SnSiO₄ (C2), uniaxially strained by +1.6% along [010], zero transverse strain
functional: SevenNet-0 (machine-learned potential)
strain energy E_s: 0.643 meV per atom
σ_uniaxial (tensile > 0): 0.686 GPa

WZ InP, under uniaxial strain of +1.2% in the [0001] direction
functional: PBEsol
strain energy E_s: 1.281 meV per atom
σ_uniaxial (tensile > 0): 1.378 GPa

Ga₂AlSb₃ (Pm), under uniaxial strain of -1% in the [001] direction
functional: PBEsol
strain energy E_s: 0.968 meV per atom
σ_uniaxial (tensile > 0): -0.977 GPa

Sr₂TiRuO₆ (I4/m), ε_biax = +1% in the (001) plane
functional: MACE-MPA-0 (machine-learned potential)
strain energy E_s: 1.798 meV per atom
mean in-plane stress σ_∥ (positive = tensile): 2.290 GPa

scheelite ZrGeO₄, uniaxially strained by +2.25% along [001], zero transverse strain
functional: SevenNet-l3i5 (machine-learned potential)
strain energy E_s: 4.468 meV per atom
σ_uniaxial (tensile > 0): 5.642 GPa

double perovskite Sr₂ZnWO₆ (P2₁/c), ε_biax = -0.75% in the (001) plane
functional: PET-OMat-S (machine-learned potential)
strain energy E_s: 0.729 meV per atom
mean in-plane stress σ_∥ (positive = tensile): -1.187 GPa

ilmenite-type ZnTiO3 (R-3), +2.4% uniaxial strain along [11-20]
functional: PET-MAD-S 1.6 (machine-learned potential)
strain energy E_s: 3.807 meV per atom
σ_uniaxial (tensile > 0): 4.925 GPa

InAlSb₂ (Cm), ε_biax = +1.5% in the (010) plane
functional: PBEsol
strain energy E_s: 4.150 meV per atom
mean in-plane stress σ_∥ (positive = tensile): 1.388 GPa

SnGe₃ (Cm), under +1.5% shear between [001] and [100]
functional: GFN1-xTB (tight binding)
strain energy E_s: 0.429 meV per atom
τ: 0.347 GPa

Cd₃Hg₂S₂Te₃ (Cm), +3% biaxial strain parallel to (001), zero out-of-plane strain
functional: PET-OMat-S (machine-learned potential)
strain energy E_s: 14.22 meV per atom
mean in-plane stress σ_∥ (positive = tensile): 2.191 GPa

Pb₄SeTe₃ (R3̄m), ε_biax = +2.4% in the (0001) plane
functional: GFN1-xTB (tight binding)
strain energy E_s: 7.701 meV per atom
mean in-plane stress σ_∥ (positive = tensile): 1.813 GPa

CoAl3 (P4/mmm), +2.4% biaxial strain in the (001) plane
functional: LDA
remark: doubtful
strain energy E_s: 10.70 meV per atom

Ru₃Co₂Ga₅ (R3̄m), ε_biax = +3% in the (0001) plane
functional: PBE
strain energy E_s: 23.16 meV per atom
mean in-plane stress σ_∥ (positive = tensile): 9.444 GPa

TiTa₃Co₈ (P3m1), under uniaxial strain of +0.75% in the [0001] direction
functional: EAM (force field)
strain energy E_s: 0.452 meV per atom
σ_uniaxial (tensile > 0): 1.502 GPa

KLaTi2O6 (Amm2), +2% biaxial strain in the (001) plane, other dimensions held
functional: PBEsol
strain energy E_s: 11.48 meV per atom
mean in-plane stress σ_∥ (positive = tensile): 7.779 GPa

ScInB2O6 (R-3), -2.4% uniaxial strain along [1-100]
functional: PET-MAD-S 1.6 (machine-learned potential)
strain energy E_s: 4.421 meV per atom
σ_uniaxial (tensile > 0): -5.716 GPa

In4GaP3Sb2 (R3m), +1.5% biaxial strain in the (0001) plane, other dimensions held
functional: PBEsol
strain energy E_s: 4.685 meV per atom
mean in-plane stress σ_∥ (positive = tensile): 1.781 GPa

GeSe, freestanding sheet, +4.8% uniaxial strain along the shortest lattice vector, other dimensions fixed
functional: PBEsol
strain energy E_s: 14.85 meV per atom
in-plane uniaxial stress (+ tensile, − compressive): 2.483 N/m

LuGaO3 (P63/mmc), -0.8% biaxial strain in the (11-20) plane
functional: PET-MAD-S 1.6 (machine-learned potential)
strain energy E_s: 1.357 meV per atom
mean in-plane stress σ_∥ (positive = tensile): -2.271 GPa

YScInN₃ (Cm), under +1.5% shear between [001] and [010]
functional: PET-OMat-S (machine-learned potential)
strain energy E_s: 1.006 meV per atom
τ: 1.618 GPa

W6Mo (R-3), +4.5% biaxial strain in the (0001) plane
functional: PBE
strain energy E_s: 100.0 meV per atom
mean in-plane stress σ_∥ (positive = tensile): 20.88 GPa

InGaSeTe (Ima2), ε_biax = -2.4% in the (001) plane
functional: r2SCAN
strain energy E_s: 5.880 meV per atom
mean in-plane stress σ_∥ (positive = tensile): -1.326 GPa

ZrO₂ (P4₂/nmc), under uniaxial strain of +3% in the [110] direction
functional: rigid-ion Morse (force field)
remark: doubtful
strain energy E_s: 18.91 meV per atom
σ_uniaxial (tensile > 0): 18.13 GPa

Si₃GeN₄SeO (P1), ε_biax = -1.5% in the (100) plane
functional: CHGNet 0.3.0+D3(BJ) (machine-learned potential)
strain energy E_s: 3.943 meV per atom
mean in-plane stress σ_∥ (positive = tensile): -3.199 GPa

Al, ε_biax = -1% in the (001) plane
functional: PBEsol+D3(BJ)
remark: doubtful
strain energy E_s: 2.380 meV per atom

Zr₂TiSSe₅ (Cm), under uniaxial strain of +2% in the [010] direction
functional: r²SCAN+D3(BJ)
strain energy E_s: 3.221 meV per atom
σ_uniaxial (tensile > 0): 2.209 GPa

Y₄Bi₃Sb (Pm3̄m), under +3% shear between [110] and [001]
functional: PBE
remark: doubtful
strain energy E_s: 0.753 meV per atom

BaCaZr₂O₆ (Imm2), under uniaxial strain of -2.25% in the [100] direction
functional: rigid-ion Morse (force field)
strain energy E_s: 5.067 meV per atom
σ_uniaxial (tensile > 0): -5.157 GPa

pyrite-type RuS₂, uniaxially strained by -4.5% along [111], zero transverse strain
functional: PBE
strain energy E_s: 31.32 meV per atom
σ_uniaxial (tensile > 0): -15.07 GPa

monoclinic NaOH, ε_biax = +0.75% in the (010) plane
functional: PBEsol
strain energy E_s: 0.126 meV per atom
mean in-plane stress σ_∥ (positive = tensile): 0.621 GPa

MoSSe, freestanding sheet, uniaxially strained by +2.4% along a shortest lattice vector
functional: PET-OMAD-S (machine-learned potential)
strain energy E_s: 5.770 meV per atom
in-plane uniaxial stress (+ tensile, − compressive): 2.604 N/m

Al₄P₂AsSb (Cm), under uniaxial strain of -1.5% in the [010] direction
functional: PET-OMAD-S (machine-learned potential)
strain energy E_s: 1.419 meV per atom
σ_uniaxial (tensile > 0): -1.293 GPa